compound	space group	theory	enthalpy of formation [eV/atom]
Y₄ZnC₂S	P6̄m2	DFT (r2SCAN)	-0.91
Ni₅B₂	C2/c	DFT (r2SCAN)	-0.26
MnTi₂SbO₈	Cmmm	r2SCAN+U	-2.56
Mg₂Pt₄Ga₃	Cmce	DFT (r2SCAN)	-0.76
ZrReSi	P-62m	DFT (r2SCAN)	-0.83
Ti8Pt7Al15	Imm2	DFT (r2SCAN)	-0.88
TiV₂Se₆	C2/m	r2SCAN+rVV10	-0.99
AgPu₂S₄	Fd3̄m	r2SCAN+rVV10	-1.51